Calculated properties

Crystal & Case & Method & Remark & Oxygen-17 quadrupolar coupling C_Q [MHz] \\
\hline
amorphous InGaZnO4 of low density (5.53 g/cm³) & O atom (bonded to 2 Ga and 1 Zn at 1.82 to 2.03 Å) (the lower in coupling of 2 such), defect-free, quenched sample 8 & r²SCAN with semicore states & such values missed their lab check; a learned potential made the glass & 5.10 \\